Calculated properties

Formula; Space group; Method; Result
CsAuBr₆; P1̄, #2; r2SCAN+rVV10; "magnitude of CQ(Au) 62.7 MHz; highest NQR transition frequency for Au 31.5 MHz"
Sr₃AuIn₃Ge₂; P6̄2m, #189; DFT-r2SCAN; "magnitude of CQ(Au) 28.6 MHz; highest NQR transition frequency for Au 14.3 MHz"
Sr2Au6Ga3; R-3c; DFT-r2SCAN; "magnitude of CQ(Au) 281 MHz; highest NQR transition frequency for Au 150 MHz"
LaCeCu₂O₂S₂; P4mm, #99; DFT-r2SCAN; "magnitude of CQ(Cu) 4.32 MHz; highest NQR transition frequency for Cu 2.28 MHz; zz component of the O electric-field-gradient tensor in its principal axis system 0.96 ×10²¹ V/m²; electric field gradient asymmetry η at the oxygen nucleus 0.23; magnitude of CQ(O) 0.596 MHz; highest NQR transition frequency for O 0.177 MHz"
La₆RuAu₂O; P2₁/c, #14; DFT-r2SCAN; "magnitude of CQ(Au) 205 MHz; highest NQR transition frequency for Au 112 MHz"
HfAuZn; P6₃/mmc, #194; DFT-r2SCAN; "magnitude of CQ(Au) 145 MHz; highest NQR transition frequency for Au 72.3 MHz"
ZrIr₂Zn; P4/mmm, #123; DFT-r2SCAN; "magnitude of CQ(Ir) 448 MHz; highest NQR transition frequency for Ir 225 MHz"
La₃InGe; Fmmm, #69; DFT-r2SCAN; "magnitude of CQ(Ge) 42.2 MHz; highest NQR transition frequency for Ge 7.02 MHz"
Mg₄AuIn₂; I4/mmm, #139; DFT-r2SCAN; "magnitude of CQ(Au) 192 MHz; highest NQR transition frequency for Au 96.2 MHz"
ordered Mg₀.₅Hg₀.₅S; Pmc2₁, #26; DFT-r2SCAN; "magnitude of CQ(Hg) 25.3 MHz; highest NQR transition frequency for Hg 12.7 MHz"
PdPt₃Au; C2/m, #12; DFT-r2SCAN; "magnitude of CQ(Au) 72.3 MHz; highest NQR transition frequency for Au 36.3 MHz"
LuOsB₄; Pbam, #55; DFT-r2SCAN; "magnitude of CQ(Os) 132 MHz; highest NQR transition frequency for Os 70.4 MHz"
BaAuInGe₂; I4mm, #107; DFT-r2SCAN; "magnitude of CQ(Au) 23.8 MHz; highest NQR transition frequency for Au 11.9 MHz"
Ti2IrTe6; C2/m; r2SCAN+rVV10; "magnitude of CQ(Ir) 203 MHz; highest NQR transition frequency for Ir 102 MHz"
CaHfPt; P4/nmm, #129; DFT-r2SCAN; "magnitude of CQ(Hf) 1115 MHz; highest NQR transition frequency for Hf 239 MHz; zz component of the Pt electric-field-gradient tensor in its principal axis system -16.0 ×10²¹ V/m²; electric field gradient asymmetry η at the platinum nucleus 0.00"
Sr2IrNbO6; C2/m; DFT-r2SCAN; "magnitude of CQ(Ir) 12.6 MHz; highest NQR transition frequency for Ir 6.45 MHz"